Task: estimate the r²SCAN+rVV10 result for the reaction O-H* + In(NMe2)3 → O-In(NMe2)2* + HNMe2 (first ligand exchange) on α-cristobalite SiO2(101) surface with 4.9 single silanol groups/nm² (computational cell spanning 1.63 nm^2) (remark: this method missed its lab check on barriers; no saddle was found).
Answer: activation barrier from the start of the path 0.00 eV

Task: estimate the optB88-vdW//rev-vdW-DF2 result for the reaction Mo(CH3C(CH2)(CH3)N)((CH3)3CN)(N(CH3)2)2* → Mo((CH3)3CN)(N(CH3)2)2* + CH3C(CH2)(CH3)N* on Mo/Si-terminated tetragonal MoSi2(110) (remark: the same calculation in rev-vdW-DF2 missed its lab check; the barrier may be too low, as DFT didn't follow the whole path).
Answer: activation energy (Ea) relative to the adsorbed reactant state 0.45 eV

Q: What does r2SCAN meta-GGA give for a Ga vacancy defect next to a Fe substitutional on Ga in wurtzite GaN (space group P63mc) (net spin moment: 5 μB for charge -1, 6 μB for charge -2) (remark: may be a broken-symmetry spin state; the spin is unsure; a lower electronic state was found; such barriers missed their lab check, and real ones can be far lower)?
A: The Marcus barrier height for hole trapping at the defect with charge -2 is 0.81 eV.

Q: What does transition-state theory on HSE06-D3(BJ)//r²SCAN+rVV10 with a CCSD(T) cluster correction give for the reaction SiH3Cl(g) → SiH2Cl* + H* (dissociative adsorption) at the two atoms of the upper terrace's last dimer (bare Si and bare Si) on otherwise H-covered Si(001)-2×1 with rebonded SB steps (4.73 nm² cell) (remark: r2SCAN+rVV10 missed its lab check on barriers)?
A: The common logarithm of the rate constant in s⁻¹ for the adsorbed reactant to cross the barrier at 800 °C is 8.5 and the common logarithm of the rate constant in s⁻¹ for the adsorbed reactant to cross the barrier at 1000 °C is 8.9.